the gas-phase reaction BiH2(OtBu) → BiH2 + OtBu | a collision-limit estimate on ωB97M(2)//PBE0-D3(BJ) (remark: not checked against measurements) | log₁₀ of the upper-bound high-pressure-limit rate coefficient in s⁻¹ at 200 °C -7.8 | log₁₀ of the upper-bound high-pressure-limit rate coefficient in s⁻¹ at 300 °C -3.2 | log₁₀ of the upper-bound high-pressure-limit rate coefficient in s⁻¹ at 400 °C 0.0
the gas-phase reaction TiCp2(NEtMe)2 → TiCp2(NEtMe) + NEtMe | a collision-limit estimate on r²SCAN-D4//PBE0-D3(BJ) (remark: not checked against measurements) | log₁₀ of the upper-bound high-pressure-limit rate coefficient in s⁻¹ at 200 °C 1.6 | log₁₀ of the upper-bound high-pressure-limit rate coefficient in s⁻¹ at 300 °C 5.0 | log₁₀ of the upper-bound high-pressure-limit rate coefficient in s⁻¹ at 400 °C 7.3
gas-phase reaction InMeF2 → InMeF + F | a collision-limit estimate on ωB97M(2)//PBE0-D3(BJ) (remark: not checked against measurements) | log₁₀ of the upper-bound high-pressure-limit rate coefficient in s⁻¹ at 200 °C -33.6 | log₁₀ of the upper-bound high-pressure-limit rate coefficient in s⁻¹ at 300 °C -24.6 | log₁₀ of the upper-bound high-pressure-limit rate coefficient in s⁻¹ at 400 °C -18.3
gas-phase reaction TeEtCl → TeCl + Et | a collision-limit estimate on ωB97M(2)//PBE0-D3(BJ) (remark: not checked against measurements; spin-orbit coupling is treated only roughly) | log₁₀ of the upper-bound high-pressure-limit rate coefficient in s⁻¹ at 200 °C -6.1 | log₁₀ of the upper-bound high-pressure-limit rate coefficient in s⁻¹ at 300 °C -1.8 | log₁₀ of the upper-bound high-pressure-limit rate coefficient in s⁻¹ at 400 °C 1.2